Crystal & Space group & System & experiment & Method & Remark & Result \\
\hline
(001) tetragonal tungsten disilicide surface & I4/mmm & 7.8 Å film & WSi2 (I4/mmm): work function 4.7 eV (300 K) & DFT-LDA & - & workfunction 4.70 eV \\
2H-gallium(III) arsenide & - & Ga-site Zn (Zn$_{\mathrm{Ga}}$), 1 in 24 & - & DFT (PBE) & - & lattice parameter along the a axis 4.060 Å; c lattice constant 6.695 Å; average distance from the dopant site to its 4 nearest neighbors 2.466 Å; ΔV$_{atom}$/V$_{atom}$ -0.251 % \\
galena (PbS) & Fm-3m & (001) surface, 11.8 Å film & - & WC & doubtful: it includes the strain energy of another functional's geometry & surface energy σ 0.31 J m-2 \\
vacancy-ordered double perovskite rubidium hexabromostannate & Fm-3m & - & - & PET-OMat-S (machine-learned potential) & - & cell volume per atom 37.3 Å^3/atom \\
(001) Ni1 Pd1 Si2 surface & P2$_1$/m & 17.5 Å film & - & MACE-MPA-0 (machine-learned potential) & - & surface energy σ 1.56 J m-2 \\
TiO2 & P6222 & - & TiO2 (phase not stated): formation enthalpy -944 kJ/mol (298 K) & vdW-DF-cx & - & enthalpy of formation -3.21 eV atom⁻¹ \\
Ga2 S1 Se1 & - & neutral Ga vacancy (V$_{\mathrm{Ga}}$) (next to 1 Ga and 3 S) in a sheet, 36-atom cell & - & DFT-LDA & doubtful: the moment doesn't fit the electron count, so bands are partly filled on this k-mesh & total magnetic moment per cell 0.835 Bohr magnetons; highest spin magnetic moment among all atomic sites 0.088 Bohr magnetons \\
B3 P1 Sb2 & P3m1 & under +1% of biaxial strain in the (0001) plane ({111} on the underlying cubic axes) & - & HSE06@PBE & - & calculated maximum gap around the Fermi energy 1.107 eV; calculated energy separation between the highest filled and lowest empty states 1.107 eV \\
cuprostibite (dicopper antimonide) & - & - & - & DFT (PBE) & - & N(E) within ~0.2 eV of E$_F$ 0.317 states/eV per atom \\
InS & P63/mmc & sheet, 2 layers & - & optB86b-vdW & - & CBM depth below vacuum 4.87 eV \\
Ge2 Sb2 Sn1 Te6 & Cm & Ge-site Cu (Cu$_{\mathrm{Ge}}$) (site 1 of 2), 1 in 6 & - & r2SCAN+rVV10 & - & substitutional energy 0.08 eV \\
H2 Li8 N1 P1 & I-4 & - & - & DFT (PBEsol) & - & D$_{calc}$ 1.207 g/cm3; ⟨d$_{NN}$⟩ 1.964 Å; lattice parameter along the a axis 5.087 Å; c lattice constant 10.90 Å; average nearest-neighbor distance around N (CN = 8) 2.092 Å; average nearest-neighbor distance around P (CN = 8) 2.402 Å \\
bismuth(III) telluride (Bi$_2$Te$_3$) & R-3m & free-standing 2D crystal, 2 layers & bulk Bi2Te3 (R-3m): smallest direct gap 0.18 eV & DFT-LDA & - & calculated minimum direct band gap 0.533 eV \\
(001) Al1 Co1 Ru1 surface & Cmcm & 10.6 Å film & - & PET-OMat-S (machine-learned potential) & - & surface energy σ 1.75 J m-2 \\
rock-salt ScS & Fm-3m & (110) surface, 3.6 Å film & - & DFT (PBEsol) & - & ⟨d$_{NN}$⟩ 2.439 Å; film thickness t from the outermost nuclear positions 2.218 Å; minimum atomic pair distance r$_{min}$ 2.439 Å \\
Hf1 Mo1 N2 & P3m1 & neutral Hf vacancy (V$_{\mathrm{Hf}}$), 36-atom cell & - & r2SCAN+SOC & - & N(E) within ~0.4 eV of E$_F$ 0.470 states/eV per atom \\